Computed values

Crystal & Case & Theory & Remark & Sn 3d core-level binding energy shift relative to substitutional Sn on the Ge site in charge state 0 [eV] & Sn 3d initial-state CLS vs. Sn_Ge (q = 0) [eV] & Core-hole screening contribution to the Sn 3d binding-energy shift with respect to substitutional Sn_Ge with charge 0 [eV] \\
\hline
germanium-I & Sn–H defect pair (Sn_Ge–H_i), at the measured lattice, charge -1, atom: Sn with 4 Ge at 2.61 to 2.81 Å, part of the defect & r2SCAN ΔSCF & such values missed their lab check, which had only other elements; one k-point can split like atoms by about 0.3 eV & -0.70 & -0.61 & -0.09 \\